C5 Nb1 Si2 Ti2 (space group P3m1), point defect Sb_Si (site 1 of 2), 1 in 8 by PET-MAD-S 1.6 (machine-learned potential) → ΔE_sub 2.8 eV
Cl6 In1 Li2 Rb1(11-20) slab (space group R-3), 6.4 Å film by vdW-DF-C09 → valence band maximum below the vacuum level 7.0 eV
Ag3VS3Se (space group R3m), neutral V interstitial, 32-atom cell by PBEsol → total magnetization of the cell 5 μ_B, maximum local spin moment 2.352 μ_B
Al5 Ni2 Rh1 Ru2 (space group P4mm) by PET-OMat-S (machine-learned potential) → lowest Γ-point phonon frequency excluding acoustic modes (imaginary reported as negative) 82.28 1/cm